{"compound": "surface reaction CH₃C(CH)OH_ads → CH₃C(CH)O_ads + H_ads on RuAl(110), Al/Ru termination", "method": "rev-vdW-DF2", "transition-state O–H bond length for the bond being broken [Å]": 1.32, "abs(ν_imag) at the TS, rigid slab [cm-1]": 1299, "net charge on the adsorbate at the saddle point (Bader partitioning) [e]": -1.18, "ΔZPE‡ (forward) [eV]": -0.17}